Within rev-vdW-DF2, CH3C(CH2)CH3(ads) on NiAl(110) with Al/Ni termination is found to have a longest C-C bond length in the adsorbate of 1.50 Å.
Within RPBE on r²SCAN geometries, Mo on Ti's site in amorphous TiN (mean over sites) (remark: not checked against measurements; a learned potential made the glass; the electronic state varies in some hops; sites were chosen for an easy hop of the host's atom) is found to have an E_m into a neighbouring V_Ti of 1.73 eV and an activation energy offset from titanium self-diffusion by vacancy hopping (migration energy difference minus vacancy binding energy) of 0.48 eV.
The antiphase boundary on (110) in ZnS (F-43m) (after sliding sideways from the ideal structure, with 2×10²⁰ free holes per cm³) was studied in r²SCAN, where its expansion normal to the fault plane equals 0.125 Å.
Within HSE06-D3(BJ)//r²SCAN+rVV10, the reaction CH3* → CH2* + H* (decomposition of an adsorbed fragment; the group's H moves to a surface C atom that is two bonds from its site) at two neighbouring top atoms (C-CH3 and bare C) on otherwise H-covered diamond(111) (simulation box cross-sectional area: 0.88 nm2) (remark: its k-points omit Γ, so the gap may be too wide) is found to have a calculated HOMO–LUMO gap of the thin slab before reaction (including surface states) of 3.01 eV, a slab HOMO energy vs. vacuum before reaction of -4.44 eV, an E_LUMO − E_vac of the slab before reaction of -1.43 eV, a calculated electronic gap of the thin slab model with its surface states in the TS structure of 2.35 eV and a calculated band gap of the thin slab with adsorbed products (surface states included) of 2.82 eV.